First-principles data

PBEsol ΔSCF on r2SCAN+rVV10 geometries run on pristine Ir(111), surface Ir atom (bonded to 9 Ir, and to N and Si of the adsorbate; level with the adsorbate-free surface's top heavy atom) beside reacted trisilylamine (split into H3NSi3 (on Ir) and 6 × H (on Ir)), coverage 0.98 per nm² (remark: its lab check passed, but had no case like this; other products may be lower) finished: Ir 4f7/2 BE (vs. EF, one-point calibration to experiment) = 60.78 eV, Ir 4f7/2 core-level shift with respect to the substrate line = -0.03 eV